Computed values

Crystal, System, Functional, Remark, ΔE_ads for the molecularly adsorbed state (negative = stable) [eV]
amorphous Si3N4 with 4.3×10¹⁴ cm⁻² NH2 and 4.3×10¹⁴ cm⁻² NH, "MoOF4 adsorbed on a full inhibitor layer of acetylacetone (enol) (bound by Hacac + NH2* → C5H7O2* + NH3; 3.4 per nm²), less one molecule per cell,, 1.16 nm² cell", rev-vdW-DF2//r²SCAN+rVV10, not checked against measurements; one patch of a glass that a learned potential made; the slab has a lower form, -1.07
OH-terminated amorphous SiO2 (4.1 OH nm⁻²), "(2,4-dimethylpentadienyl)(ethylcyclopentadienyl)ruthenium adsorbed on a full inhibitor layer of bis(dimethylamino)dimethylsilane (bound by SiMe2(NMe2)2 + H* → SiC4H12N* + C2H7N; 2.1 per nm²), 1.45 nm² cell", rev-vdW-DF2//r²SCAN+rVV10, not checked against measurements; one patch of a glass that a learned potential made; the slab has a lower form, -0.77